{"formula": "reactant complex of the gas-phase ligand exchange Ni(acac)2 + SiH(CH3)3 → NiH(acac) + Si(CH3)3(OC(CH3)(CHC(CH3)(O)))", "case": "triplet; acac: acetylacetonate", "xc": "ωB97X-D3(BJ)", "r(Si–O) for the bond made in the reaction [Å]": 3.35, "bond order (Mayer) of the Si–O bond formed on going from reactants to products": 0.00}